Computed values

At the r²SCAN level, monoclinic CuSeO$_4$ in C2/c shows a net magnetization of 0.14 T.